First-principles data

* HfWO4(010) (Cmmm, orthorhombic), film 3.5 angstroms in thickness: DFT-PBE DOS within ~0.2 eV of EF 0.515 states/eV per atom
* Cd6ZnS7 (P1, triclinic), neutral interstitial sulfur (S_i), supercell size: 28 atoms, reference: pure elements: PET-MAD-S 1.6 (machine-learned potential) ΔEf 1.42 eV
* KSbO3 (R-3), (11-20) surface, 10.8 Å film: DFT-PBE (remark: doubtful: it includes the strain energy of another functional's geometry) surface energy σ 0.56 J/m2
* InGaSeTe (R3m), sheet, 1 layer: HSE06@PBE (remark: doubtful) IP 5.24 eV
* Co2NiSn2S2 (C2/m): DFT-PBE (remark: doubtful: it includes the strain energy of another functional's geometry) ΔEf -0.32 eV per atom
* Ga2PSb(11-20) (R3m, rhombohedral), film 4.1 angstroms in thickness: vdW-DF (remark: doubtful: it includes the strain energy of another functional's geometry) surface energy σ 0.39 J/m2
* α-TiCl3, cadmium dopant on a titanium site (Cd_Ti), Cd doping level: 12.5%: PBE+D3(BJ) unit cell dimension a 6.051 Å, c-axis lattice parameter 17.64 Å, mean dopant-site bond length (CN = 6) 2.610 Å, relative variation of the volume per atom 3.396 %
* SnGeSe2 (Pmc2_1, orthorhombic), sheet, 1L nanosheet: DFT (LDA) cleavage energy Ecl 0.47 J/m2
* R8 Ge (R-3), (11-20) surface, 17.5 Å film, hydrogen-capped: DFT-PBE slab thickness between the outermost non-H nuclei 17.00 Å, closest contact distance among atoms other than hydrogen 2.435 Å
* CaMg3F8 (Pm-3m, cubic): DFT-PBE (remark: doubtful: the cell and its end members may not have kept one structure) mixing enthalpy with respect to Fm-3m CaF2 and Fm-3m MgF2 37.21 meV/atom
* arsenolamprite (As), sheet, number of layers: 4: PBE+D3(BJ) average distance from each atom to its closest neighbor 2.485 Å, geometric thickness (center to center of the outermost atoms) 18.69 Å, average spacing between adjacent layers 5.417 Å
* Ru2NiAl3 (Cmmm): DFT-PBE (remark: doubtful) DOS within ~0.2 eV of EF 0.254 states/eV per atom
* CoNiAl2(100) (Pmma, orthorhombic), film 4.0 angstroms in thickness: DFT-PBEsol surface energy σ 2.11 J/m2
* Al4BAs4Sb (Cm): DFT-PBEsol bulk modulus B 74 GPa
* wurtzite-stannite Cu2CdGeS4, chlorine dopant on a sulfur site (Cl_S) (site 2 of 3), 1 out of 16: DFT-PBE unit cell dimension a 7.771 Å, unit-cell parameter b 6.631 Å, c-axis lattice parameter 6.453 Å, mean dopant-site bond length (CN = 4) 2.600 Å, relative variation of the volume per atom 1.830 %
* AuCuSn2 (P-3m1, trigonal): DFT-PBE stiffness matrix element C13 51.94 GPa, stiffness matrix element C33 141.3 GPa, stiffness matrix element C44 35.08 GPa
* HfPtSe4, sheet: PBE0@PBE calculated energy band gap 2.17 eV
* Sc3In2N5 (Immm, orthorhombic): DFT-PBEsol ΔEf -1.16 eV per atom
* KRb3SeS4 (R3m): DFT-PBE volume 34.4 Å3/atom
* HfSiO4(110) (I4_1/amd, tetragonal), film 7.0 angstroms in thickness: HSE06@PBE calculated minimum direct band gap 5.994 eV
* GaAl3PAs3(11-20) (R3m, rhombohedral), film 8.0 angstroms in thickness: DFT-PBE average distance from each atom to its closest neighbor 2.420 Å, geometric slab thickness excluding atomic radii 6.610 Å, smallest interatomic separation 2.342 Å
* TaNbN2 (Imm2, orthorhombic): DFT-PBE DOS within ~0.2 eV of EF 0.068 states/eV per atom
* In3Al4GaAs8 (Amm2, orthorhombic): DFT (LDA) volume 24.0 Å3/atom
* In2Ga2PAs3 (R3m, rhombohedral), neutral interstitial hydrogen (H_i), calculated in a cell of 32 atoms: DFT-PBEsol calculated HOMO-LUMO energy gap ΔEHL 0.000 eV